Simulation summary

Crystal & Symmetry & Theory & Spin-splitting energy ΔE (VB) [meV] & VB spin-splitting coefficient α [eV Å] & Spin splitting of the conduction band [meV] & Spin-splitting strength α in the conduction band [eV Å] \\
\hline
LiAs & #14 & r2SCAN with spin–orbit coupling & 0.00 & 0.00 & 0.00 & 0.00 \\
KYbBr3 & #8 & r2SCAN with spin–orbit coupling & 5 & 0.08 & 0.00 & 0.09 \\